GeClI (Pnma) | PBE0-1/3 | computed smallest direct gap: 4.422 eV